First-principles data

| compound | space group | system | theory | remark | result |
|---|---|---|---|---|---|
| bare Mo(110) | - | ordered monolayer of the carboxylic acid C19H38O2 (R-COOH → RCOO* + ½ H2, R = octadecyl), 4.09 molecules per nm², 2 per cell | rev-vdW-DF2 | not checked against measurements; a carboxylate has bent over, and binds through its carbon too | per-molecule reaction energy ΔE_r (from the uncoated surface and gaseous reactant, ΔE_r < 0 favorable) -3.79 eV; area-normalized reaction energy with respect to the uncoated substrate and the vapor (negative values favorable) -15.5 eV/nm² |
| gas-phase reaction SiF3CH3 → SiF3CH2 + H | - | - | rev-vdW-DF2//PBE0-D3(BJ) | not checked against measurements | enthalpy change for the reaction at 298 K 431.5 kJ mol⁻¹ |
| non-crystalline Si3N4 with 4.3 surface NH2 and 4.3 surface NH per square nanometer | - | reaction [C4H10N]H* + Hf(NMe2)4 → [C4H10N]Hf(NMe2)3* + HNMe2 (Hf(NMe2)4 = tetrakis(dimethylamido)hafnium) at a full inhibitor layer of butylamine (bound by BuNH2 → C4H11N*; 1.7 per nm²), 1.16 nm² cell | ωB97M-V//r²SCAN+rVV10 | not checked against measurements; an unconfirmed saddle; its edge-sharing tetrahedra may be unusually reactive; one patch of a glass that a learned potential made; other bonds change too; the slab has a lower form | apparent barrier (transition state vs. separated reactants) -0.44 eV; barrier height measured from the adsorbed state 1.01 eV |
| tetragonal LiRhSn4 | I4/mcm | r2SCAN structure | r²SCAN | - | ballistic conductance per unit area across the (001) plane 0.314 ×10¹⁵ S/m²; ballistic conductance per unit area across the (100) plane 0.147 ×10¹⁵ S/m²; ballistic conductance per unit area across the (110) plane 0.146 ×10¹⁵ S/m²; ballistic conductance per unit area across the (101) plane 0.223 ×10¹⁵ S/m²; ballistic conductance per unit area across the (111) plane 0.200 ×10¹⁵ S/m² |
| reaction MoO(OH)2(g) + e⁻ → Mo(OH)2⁺(g) + O⁻(g) + e⁻ | - | - | r²SCAN-D4//ωB97X-D3(BJ) | not checked against measurements; a ground state's spin is unsure | thermodynamic threshold (T = 0 K) 12.36 eV |
| the gas-phase dissociative ionization e⁻ + SiCl2(PH3) → SiCl(PH3)⁺ + Cl + 2 e⁻ | - | - | r²SCAN-D4//ωB97X-D3(BJ) | not checked against measurements | thermodynamic threshold (T = 0 K) 10.85 eV |
| splitting of adsorbed MoO2Cl2 into adsorbed MoOCl2 and one O adatom on the Si-terminated (112) face of tetragonal MoSi2 precovered with oxygen at an areal density of 12.1 atoms/nm² | - | 1.24 nm² cell | rev-vdW-DF2 | this method puts whole depositions too far uphill; the surface itself rearranges; an adsorbed state may be short-lived; it may split as it lands; the layer rearranges into a higher form than its reference, and a lower one may exist; the layer has a lower arrangement that the search missed; may include a further rebuilding of the surface | ΔE_r (each adsorbed species calculated separately) 1.00 eV |
| wurtzite AlN with Ca on 25% of the cation sites and Si on 25% of the cation sites | - | stress-free, one quasi-random Al24Ca12Si12N48 cell, single domain | r²SCAN+rVV10 | this method missed its lab check; functionals disagree widely | piezoelectric modulus d33 6.2 pm/V; substrate-clamped piezoelectric response d33,f along c 3.78 pm/V |